DFT results

aqueous [Fe(CH2N4)(OH)(H2O)4]²⁺, octahedral, sextet, ligand bound by 1 ring N, protonated at ring N; ligand, in any protonation state: tetrazolate by B3LYP-D4/C-PCM with no outer waters => bond length from Fe to the ligand's ring N 2.141 Å, bond length from Fe to hydroxide 1.825 Å, shortest bond length from Fe to water 2.091 Å, longest bond length from Fe to water 2.155 Å
aqueous-phase [Fe(C2H3N3)(OH)(H2O)4]2+, octahedral, sextet, ligand bound by 1 ring N, protonated at ring N; ligand, in any protonation state: 1,2,3-triazole by B3LYP-D4/C-PCM with no outer waters => bond length from Fe to the ligand's ring N 2.121 Å, bond length from Fe to hydroxide 1.826 Å, shortest bond length from Fe to water 2.094 Å, longest bond length from Fe to water 2.162 Å
[Fe(CH2N5)(H2O)5]⁺ in aqueous solution, octahedral, quintet, ligand bound by 1 ring N; ligand, in any protonation state: 5-aminotetrazolate by B3LYP-D4/C-PCM with no outer waters => bond length from Fe to the ligand's ring N 2.100 Å, shortest bond length from Fe to water 2.149 Å, longest bond length from Fe to water 2.202 Å
aqueous [Fe(C3H4N2)(H2O)5]³⁺, octahedral, sextet, ligand bound by 1 ring N, protonated at ring N; ligand, in any protonation state: imidazole by B3LYP-D4/C-PCM with no outer waters => bond length from Fe to the ligand's ring N 2.022 Å, shortest bond length from Fe to water 2.051 Å, longest bond length from Fe to water 2.088 Å
aqueous [Fe(C2H5N4)(OH)(H2O)4]³⁺, octahedral, sextet, ligand bound by 1 ring N, protonated at ring N ×2; ligand, in any protonation state: 3-amino-1,2,4-triazole by B3LYP-D4/C-PCM with no outer waters => bond length from Fe to the ligand's ring N 2.107 Å, bond length from Fe to hydroxide 1.837 Å, shortest bond length from Fe to water 2.088 Å, longest bond length from Fe to water 2.170 Å